DFT results

Q: What does HSE06 hybrid DFT give for the H_i–H_i pair in baddeleyite-type HfO2 (total magnetic moment 0 μB for q = 0 and 1 μB for q = -1) (remark: one charge is never the lowest (negative U))?
A: The configuration-coordinate difference ΔQ between the q = 0 and q = -1 equilibrium geometries is 2.28 amu^½ Å and the maximum ionic displacement between the 0 and -1 charge states is 0.93 angstrom.